formula & case & functional & remark & result \\
\hline
Rh(111) (clean surface) & surface Rh atom (bonded to 9 Rh, and to S of the adsorbate; 0.1 Å above the adsorbate-free surface's top heavy atom) beside intact adsorbed COS, surface concentration Γ = 1.01 nm⁻² & r²SCAN+rVV10 & at best metastable, as a reacted form is lower & shortest bond length Rh-Rh 2.70 Å; longest bond length Rh-Rh 2.74 Å; bond length Rh-S (to the adsorbate) 2.31 Å \\
gallium zinc oxide (amorphous, 1 Ga per 2 Zn) & Zn atom (bonded to 4 O; 3.82 Å from the defect) at an O vacancy holding one H (charge +1; as H on metal; the missing O was bonded to 2 Ga and 1 Zn; nearest metals Ga at 1.8 Å, Zn at 1.9 Å, Zn at 2.5 Å, Ga at 3.2 Å and Zn at 3.6 Å) & r2SCAN & such values missed their lab check; a learned potential made the glass; includes a lasting rearrangement of the glass & quadrupole coupling C_Q of ⁶⁷Zn -12.0 MHz; field-gradient asymmetry η 0.54 \\